- Ba$_2$RhCu$_2$ [R-3m, No. 166]: r²SCAN+rVV10 closest Rh–Cu contact distance 2.52 Å, closest Ba–Cu contact distance 2.91 Å
- Cs2Mg3Te4 [Ibam]: r²SCAN+rVV10 closest Mg–Te contact distance 2.78 Å, closest Cs–Te contact distance 3.93 Å
- zinc-blende LaN: DFT-r2SCAN closest La–N contact distance 2.43 Å
- Ba$_2$AlNpS$_6$ [Fm-3m, No. 225]: DFT-r2SCAN closest Al–S contact distance 2.39 Å, closest Np–S contact distance 2.57 Å, closest Ba–S contact distance 3.51 Å
- SrCrTeO$_6$ [P312, No. 149]: DFT-r2SCAN closest Cr–O contact distance 1.92 Å, closest Te–O contact distance 1.93 Å, closest Sr–O contact distance 2.54 Å
- AgIn$_4$Sn$_4$ [I-42m, No. 121]: DFT-r2SCAN closest Ag–Sn contact distance 2.84 Å, closest Ag–In contact distance 2.85 Å
- narsarsukite (Na$_2$TiSi$_4$O$_{11}$): DFT-r2SCAN closest Si–O contact distance 1.59 Å, closest Ti–O contact distance 1.90 Å, closest Na–O contact distance 2.36 Å
- K$_2$BaHgF$_6$ [P2$_1$/c, No. 14]: DFT-r2SCAN closest Hg–F contact distance 2.29 Å, closest Ba–F contact distance 2.55 Å, closest K–F contact distance 2.64 Å
- Tutton salt Rb$_2$Cu(SO$_4$)$_2$·6H$_2$O: DFT-r2SCAN closest H–O contact distance 0.98 Å, closest S–O contact distance 1.47 Å, closest Cu–O contact distance 1.94 Å, closest Rb–O contact distance 2.95 Å
- Ba$_2$PtGa$_7$ [P-4m2, No. 115]: DFT-r2SCAN minimum Ga–Ga interatomic distance 2.59 Å, closest Pt–Ga contact distance 2.59 Å, closest Ba–Ga contact distance 3.46 Å
- C$_{16}$H$_{15}$NOS [Cc, No. 9]: r²SCAN+rVV10 closest C–H contact distance 1.08 Å, closest C–O contact distance 1.23 Å, closest C–N contact distance 1.34 Å, minimum C–C interatomic distance 1.37 Å, closest C–S contact distance 1.71 Å
- Ru2CuAl3 [Cmmm]: DFT-r2SCAN closest Ru–Al contact distance 2.50 Å, closest Cu–Al contact distance 2.57 Å
- Sc2Cu3Ga5 [Cmc21]: DFT-r2SCAN closest Cu–Ga contact distance 2.40 Å, closest Sc–Cu contact distance 2.74 Å, closest Sc–Ga contact distance 2.83 Å
- Ba3TeO6 [P21/c]: DFT-r2SCAN closest Te–O contact distance 1.94 Å, closest Ba–O contact distance 2.55 Å
- Ba$_2$Cu$_2$AmNbO$_8$ [P4/mmm, No. 123]: r²SCAN+U closest Nb–O contact distance 1.96 Å, closest Cu–O contact distance 1.99 Å, closest Am–O contact distance 2.47 Å, closest Ba–O contact distance 2.83 Å
- La2SiP4 [P21/m]: DFT-r2SCAN closest Si–P contact distance 2.22 Å, closest La–P contact distance 2.95 Å
- Pb$_2$PtO$_4$ [Pbam, No. 55]: DFT-r2SCAN closest Pt–O contact distance 2.02 Å, closest Pb–O contact distance 2.20 Å
- Na$_2$VOF$_5$ [P1, No. 1]: DFT-r2SCAN closest V–O contact distance 1.60 Å, closest V–F contact distance 1.82 Å, closest Na–F contact distance 2.19 Å
- CsNaTlAs [Imm2, No. 44]: r²SCAN+rVV10 closest Tl–As contact distance 2.80 Å, closest Na–As contact distance 2.89 Å, closest Cs–As contact distance 3.58 Å
- ZrFe$_4$Pt [F-43m, No. 216]: DFT-r2SCAN minimum Fe–Fe interatomic distance 2.44 Å, closest Fe–Pt contact distance 2.87 Å, closest Zr–Fe contact distance 2.87 Å
- Hf$_5$S$_8$ [C2/m, No. 12]: DFT-r2SCAN closest Hf–S contact distance 2.51 Å
- SrMg$_9$Al$_3$ [C2/m, No. 12]: DFT-r2SCAN minimum Al–Al interatomic distance 2.87 Å, closest Mg–Al contact distance 2.87 Å, minimum Mg–Mg interatomic distance 2.96 Å, closest Sr–Mg contact distance 3.57 Å
- Na$_2$CdSn [P6$_3$/mmc, No. 194]: DFT-r2SCAN closest Cd–Sn contact distance 2.88 Å, minimum Na–Na interatomic distance 3.33 Å
- Li$_2$IrCuH$_6$ [P-3m1, No. 164]: DFT-r2SCAN closest Ir–H contact distance 1.67 Å, closest Cu–H contact distance 1.97 Å, closest Li–H contact distance 2.12 Å